{"formula": "diamond cubic Si", "sg": "Fd-3m", "case": "Al on Si's site next to interstitial O, charge 0, spin 1/2, about Cs symmetry, nucleus: Si with 4 Si at 2.35 to 2.36 Å, 5.74 Å from the atom with the most spin", "xc": "hybrid DFT (HSE06)", "remark": "this charge is never the stable one; probably depends on the cell's size; sensitive to the k-mesh; the isotropic part lacks core polarization", "smallest-magnitude principal value of the ²⁹Si hyperfine tensor [MHz]": -6.57, "median-magnitude eigenvalue of A(²⁹Si) [MHz]": -7.26, "silicon-29 hyperfine interaction along the principal axis of strongest coupling [MHz]": -14.3}